First-principles data

r²SCAN+rVV10 run on LuSe₃ (space group Cmcm) finished: flat-surface solar absorptance = 36 %, quasi-static Q_LSPR (−ε_1/ε_2) at 633 nm = 3.47, R(633 nm) = 68 %
DFT (r2SCAN) run on CsCl-type CaHg (space group Pm-3m) finished: flat-surface solar absorptance = 25 %, quasi-static Q_LSPR (−ε_1/ε_2) at 250 nm = 0.22, R(250 nm) = 39 %, daylight transmittance at a film thickness of 10 nm = 54 %
DFT (r2SCAN) run on LuMgPd₂ (space group P4/mmm) finished: flat-surface solar absorptance = 29 %, quasi-static Q_LSPR (−ε_1/ε_2) at 633 nm = 1.34, R(633 nm) = 73 %, daylight transmittance at a film thickness of 10 nm = 45 %, reflectance difference between polarizations at 633 nm = 8 points, mean interband contribution to Im ε between 800 and 2500 nm = 23.0
r²SCAN+rVV10 run on Cu₂IrPt₄Rh₂ (space group I4/mmm) finished: flat-surface solar absorptance = 21 %, quasi-static Q_LSPR (−ε_1/ε_2) at 633 nm = 0.96, R(633 nm) = 77 %, daylight transmittance at a film thickness of 10 nm = 16 %, reflectance difference between polarizations at 633 nm = 6 points, mean interband contribution to Im ε between 800 and 2500 nm = 83.5
DFT (r2SCAN) run on HfRuP (space group Pnma) finished: flat-surface solar absorptance = 49 %, quasi-static Q_LSPR (−ε_1/ε_2) at 633 nm = 0.00, R(633 nm) = 52 %, daylight transmittance at a film thickness of 10 nm = 21 %, reflectance difference between polarizations at 633 nm = 7 points
DFT (r2SCAN) run on B₃NbOs (space group Cmcm) finished: flat-surface solar absorptance = 40 %, quasi-static Q_LSPR (−ε_1/ε_2) at 450 nm = 0.00, R(450 nm) = 53 %, reflectance difference between polarizations at 450 nm = 10 points
DFT (r2SCAN) run on Cd₇PSr (space group I4mm) finished: flat-surface solar absorptance = 29 %, quasi-static Q_LSPR (−ε_1/ε_2) at 532 nm = 0.59, R(532 nm) = 65 %, daylight transmittance at a film thickness of 10 nm = 20 %, reflectance difference between polarizations at 532 nm = 11 points
DFT (r2SCAN) run on Au₃Zn (space group I4/mmm) finished: flat-surface solar absorptance = 23 %, quasi-static Q_LSPR (−ε_1/ε_2) at 300 nm = 0.48, R(300 nm) = 46 %, daylight transmittance at a film thickness of 10 nm = 44 %
DFT (r2SCAN) run on BaAu2Sn2 (space group P4/nmm) finished: flat-surface solar absorptance = 39 %, quasi-static Q_LSPR (−ε_1/ε_2) at 555 nm = 0.33, R(555 nm) = 55 %, daylight transmittance at a film thickness of 10 nm = 34 %, reflectance difference between polarizations at 555 nm = 14 points
DFT (r2SCAN) run on ScTc3C (space group Pm-3m) finished: flat-surface solar absorptance = 45 %, quasi-static Q_LSPR (−ε_1/ε_2) at 633 nm = 0.00, R(633 nm) = 42 %, daylight transmittance at a film thickness of 10 nm = 25 %, reflectance difference between polarizations at 633 nm = 0 points, mean interband contribution to Im ε between 800 and 2500 nm = 24.6
DFT (r2SCAN) run on GeLi (space group P2/m) finished: flat-surface solar absorptance = 29 %, quasi-static Q_LSPR (−ε_1/ε_2) at 633 nm = 1.21, R(633 nm) = 67 %, daylight transmittance at a film thickness of 10 nm = 29 %, reflectance difference between polarizations at 633 nm = 54 points, second-highest principal plasma energy divided by the highest = 0.81
DFT (r2SCAN) run on Li2AuSn2 (space group I41/amd) finished: flat-surface solar absorptance = 45 %, quasi-static Q_LSPR (−ε_1/ε_2) at 633 nm = 0.00, R(633 nm) = 35 %, daylight transmittance at a film thickness of 10 nm = 45 %, reflectance difference between polarizations at 633 nm = 12 points, second-highest principal plasma energy divided by the highest = 1
DFT (r2SCAN) run on ThGe (space group Fm-3m) finished: flat-surface solar absorptance = 52 %, quasi-static Q_LSPR (−ε_1/ε_2) at 633 nm = 0.00, R(633 nm) = 42 %, daylight transmittance at a film thickness of 10 nm = 33 %, reflectance difference between polarizations at 633 nm = 0 points, second-highest principal plasma energy divided by the highest = 1
r²SCAN+rVV10 run on RhTiZr (space group I4mm) finished: flat-surface solar absorptance = 39 %, quasi-static Q_LSPR (−ε_1/ε_2) at 633 nm = 0.00, R(633 nm) = 60 %, daylight transmittance at a film thickness of 10 nm = 14 %, reflectance difference between polarizations at 633 nm = 5 points, mean interband contribution to Im ε between 800 and 2500 nm = 46.5
DFT (r2SCAN) run on GaInPt (space group P4/nmm) finished: flat-surface solar absorptance = 24 %, quasi-static Q_LSPR (−ε_1/ε_2) at 532 nm = 1.06, R(532 nm) = 62 %, daylight transmittance at a film thickness of 10 nm = 49 %
DFT (r2SCAN) run on Sc₂Sn₇ (space group Immm) finished: flat-surface solar absorptance = 25 %, quasi-static Q_LSPR (−ε_1/ε_2) at 633 nm = 0.70, R(633 nm) = 72 %, daylight transmittance at a film thickness of 10 nm = 18 %, reflectance difference between polarizations at 633 nm = 3 points, second-highest principal plasma energy divided by the highest = 0.94
DFT (r2SCAN) run on HgLi₂Sr (space group Fm3̄m) finished: flat-surface solar absorptance = 42 %, quasi-static Q_LSPR (−ε_1/ε_2) at 300 nm = 0.00, R(300 nm) = 31 %, daylight transmittance at a film thickness of 10 nm = 55 %
DFT (r2SCAN) run on Ga₂Mg₂Zn (space group I4/mmm) finished: flat-surface solar absorptance = 13 %, quasi-static Q_LSPR (−ε_1/ε_2) at 250 nm = 4.76, R(250 nm) = 87 %, daylight transmittance at a film thickness of 10 nm = 11 %, reflectance difference between polarizations at 250 nm = 0 points
DFT (r2SCAN) run on Ge₂LuOs₂ (space group I4/mmm) finished: flat-surface solar absorptance = 50 %, quasi-static Q_LSPR (−ε_1/ε_2) at 633 nm = 0.00, R(633 nm) = 37 %, daylight transmittance at a film thickness of 10 nm = 42 %, reflectance difference between polarizations at 633 nm = 7 points, second-highest principal plasma energy divided by the highest = 0.78
DFT (r2SCAN) run on Al₄C₅Zr₂ (space group R3̄m) finished: flat-surface solar absorptance = 64 %, quasi-static Q_LSPR (−ε_1/ε_2) at 633 nm = 0.00, R(633 nm) = 46 %, daylight transmittance at a film thickness of 10 nm = 47 %, reflectance difference between polarizations at 633 nm = 5 points, second-highest principal plasma energy divided by the highest = 1
r²SCAN+rVV10 run on AsN₂SbTh₂ (space group P4̄m2) finished: flat-surface solar absorptance = 42 %, quasi-static Q_LSPR (−ε_1/ε_2) at 633 nm = 1.10, R(633 nm) = 64 %
DFT (r2SCAN) run on LuNiIn4 (space group Cmcm) finished: flat-surface solar absorptance = 34 %, quasi-static Q_LSPR (−ε_1/ε_2) at 633 nm = 0.32, R(633 nm) = 65 %, daylight transmittance at a film thickness of 10 nm = 16 %, reflectance difference between polarizations at 633 nm = 12 points, mean interband contribution to Im ε between 800 and 2500 nm = 45.3
r²SCAN+rVV10 run on C₄In₂Sr (space group P6/mmm) finished: flat-surface solar absorptance = 50 %, quasi-static Q_LSPR (−ε_1/ε_2) at 633 nm = 0.00, R(633 nm) = 42 %, daylight transmittance at a film thickness of 10 nm = 23 %, reflectance difference between polarizations at 633 nm = 15 points, second-highest principal plasma energy divided by the highest = 1
DFT (r2SCAN) run on RhO2 (space group P42/mnm) finished: flat-surface solar absorptance = 64 %, daylight transmittance at a film thickness of 200 nm = 2 %